DFT results

| Crystal | Symmetry | System | Method | Theoretical electronic band gap [eV] |
|---|---|---|---|---|
| tetragonal Mg7MnO8 | P4/mmm | [110] axis strained uniaxially by +1% | mBJ | 1.98 |
| trigonal SnPbMg2Se2Te2 | P3m1 | -2% (0001) biaxial strain | DFT-LDA | 0.81 |
| monoclinic BaCa5O6 | C2/m | in the BaSr5O6 lattice | HSE | 4.63 |
| hexagonal BaLiBi | P63/mmc | +5.4% [0001]/[1-100] shear strain | sX-LDA | 0.66 |
| hexagonal YCu2Al3 | P6/mmm | - | r²SCAN | 0.00 |
| tetragonal NaLuRhSb | P-42m | - | GGA-PBEsol | 0.00 |
| triclinic BaSrCaPbSe4 | P-1 | P2/m configuration | HSE | 2.80 |
| triclinic Sr2Se3 | P-1 | - | AM05 | 1.13 |
| tetragonal MoCoSi | P4/nmm | - | DFT-LDA | 0.00 |
| monoclinic Pb7SnS6Se2 | C2/m | -1% (100) biaxial strain | SOGGA | 0.00 |
| tetragonal Pd3NiAu2 | P4/mmm | opposite spins on successive (001) layers | GGA-PBEsol | 0.00 |
| tetragonal Sc6AlGaO | P4/nmm | - | GGA-PBEsol | 0.00 |